Computed values

rhombohedral NbIr$_{3}$ in R$\bar{3}$m by OFR2 -> density of states within about 0.4 eV of the Fermi level 0.426 states/eV per atom
monoclinic GaAl$_{4}$B$_{3}$N$_{8}$ in Cm by HSE06 -> lattice constant a 10.71 Å, lattice constant b 2.899 Å, lattice constant c 10.14 Å
orthorhombic Zr$_{2}$CuGe$_{4}$ in Cmcm, substitutional Al on the Ge site (AlGe) (site 2 of 4), 6.25% Al substitution by LDA -> density of states within about 0.4 eV of the Fermi level 0.344 states/eV per atom
orthorhombic Y$_{2}$Cu$_{4}$AlGe$_{3}$ in C222, substitutional Sn on the Ge site (SnGe) (5-fold site), 1-in-9 replacement by r2SCAN -> density of states within about 0.4 eV of the Fermi level 0.303 states/eV per atom